HSE06 gives a V_O–H complex near the a-Al2O3/bixbyite In2O3(001) interface (0.0 Å into the amorphous Al2O3 from interface 2) (remark: one site in one model; includes a wider rearrangement of the stack; a lower structure may be missing; the passivant doesn't stay bonded at the defect; not checked against measurements) a binding energy (positive if bound) relative to interstitial H 4.9 Å into the amorphous Al2O3 (Fermi level at the VBM of bixbyite In2O3) of 0.07 eV and a binding energy (positive if bound) relative to interstitial H 4.9 Å into the amorphous Al2O3 (Fermi level at mid-gap of bixbyite In2O3) of 0.07 eV.